formula  space group  expt.  theory  result
BaMg2Pb2 intermetallic  P4/nmm  density 6.5 g/cm³ (CaBe2Ge2 type, measured density)  r²SCAN  crystal density 6.52 g/cm^3; decomposition energy (negative if stable) -36 meV per atom; cohesion energy 2.73 eV per atom; electronic DOS g(EF) 0.24 per eV per atom
lithium gold sulfide (LiAuS)  Fddd  -  r²SCAN+rVV10  crystal density 7.01 g/cm^3; decomposition energy (negative if stable) -2 meV per atom; cohesion energy 3.63 eV per atom